Simulation summary

Formula, Symmetry, Case, Functional, Remark, Result
SiBiTe3, "R-3, #148", -, rVV10, without LO-TO splitting, ω_max(Γ) 463 cm-1
LiGeSb, "P6_3mc, #186", -, DFT-r2SCAN, -, lowest ω_opt(Γ) (< 0 if imaginary) 30.93 cm-1
AlIrMo3Nb3, "R3, #146", -, DFT-PBEsol, -, Hill-averaged shear modulus GH 94.30 GPa; aggregate Young's modulus Y (VRH) 249.4 GPa; elastic modulus C11 353.8 GPa; elastic modulus C12 168.4 GPa; elastic modulus C13 180.5 GPa; elastic modulus C33 337.1 GPa
InZn2Hf3, "P4/mmm, #123", uniaxially strained by +0.5% along [001], PET-OMat-S (machine-learned potential), without LO-TO splitting, ω_max(Γ) 177 cm-1
RhBa2, "P-3m1, #164", -, DFT-r2SCAN, -, ΔEf -0.18 eV per atom
YLaO3, "P2_1/m, #11", -, DFT-r2SCAN, -, a-axis length 5.818 Å; unit cell dimension b 3.965 Å; lattice parameter c 8.256 Å; ρ_calc 4.897 g/cc; mean distance to the closest neighbouring atom 2.213 Å; angle between the a and c axes of the conventional cell 100.8 °
LaLi2AgP2, "P-3m1, #164", uniaxially strained by +3% along [0001], r2SCAN+SOC, -, V/N 18.5 Å^3/atom
NiB4, "R-3m, #166", -, MACE-MPA-0 (machine-learned potential), -, Hill-averaged shear modulus GH 132.9 GPa; aggregate Young's modulus Y (VRH) 333.2 GPa; elastic modulus C11 359.1 GPa; elastic modulus C12 118.7 GPa; elastic modulus C13 161.8 GPa; elastic modulus C33 448.7 GPa